Computed values

## iron oxide (FeO) (P4₂/mmc, #131), (101) facet, 7.4 Å thick film
DFT-PBE results
remark: not the ground state
total magnetic moment per atom: 1.49 Bohr magnetons per atom

## ordered GeSe₀.₅Te₀.₅ (P2₁/m, #11), nanosheet, number of layers: 2
r2SCAN+rVV10 results
calculated lowest direct band-gap energy E_dir: 0.971 eV

## ICl3F12 (Cm)
DFT (LDA) results
remark: doubtful
electron effective mass: 3.82 m_e

## scandium indium aluminum nitride (ScInAlN₃) (Imm2, #44)
DFT-PBEsol results
calculated energy gap: 1.87 eV

## Si5C (I-4m2), neutral Cu interstitial, 30-atom cell
DFT (LDA) results
near-Fermi-level density of states (DOS, window half-width ≈ 0.4 eV): 0.155 states/eV per atom

## body-centered cubic Li
PET-MAD-S 1.6 (machine-learned potential) results
shear modulus (VRH average): 4.48 GPa
polycrystalline Young's modulus (Hill): 11.94 GPa
C11: 13.35 GPa
C12: 11.07 GPa
C44: 10.12 GPa
ν (Hill average): 0.332
measured: shear modulus = 4.2 GPa (β (bcc, A2)), Young's modulus = 11.7 GPa (bcc), C11 = 13.5 GPa (cubic, single crystal, 298 K, adiabatic), C12 = 11.4 GPa (single crystal, 298 K, adiabatic), C44 = 8.8 GPa (bcc, 298 K), Poisson's ratio = 0.362 (bcc, 298 K, annealed)

## HfZr2TiO8 (I-4), neutral O vacancy (3-fold site), 24-atom cell, from the pure elements
SevenNet-l3i5 (machine-learned potential) results
ΔEf: 5.93 eV

## CdAg intermetallic (P6̄m2, #187), (112̄0) facet, 6.0 Å thick film
PBE+D3 results
WF: 4.09 eV

## GeO₂, thin (001)-oriented layer, thickness: approx. 9 Å
DFT-PBE results
ionization energy: 8.07 eV

## RuRh₃Ni₂ intermetallic (C2/m, #12)
DFT-PBEsol results
near-Fermi-level density of states (DOS, window half-width ≈ 0.4 eV): 1.534 states/eV per atom
DOS spin polarization near EF: -0.66 %
maximum local spin moment: 0.166 μ_B

## Pd₂PtNi₃Ge₂Si (Pm, #6)
DFT-r2SCAN results
remark: doubtful: it includes the strain energy of another functional's geometry
ΔE_mix vs. Pm Pt₃Ni₃Ge₂Si and Pm Pd₃Ni₃Ge₂Si: -14.55 meV/atom

## HfTaNbTiO₈ (Cmm2, #35)
DFT-r2SCAN results
total magnetic moment per atom: 0.17 Bohr magnetons per atom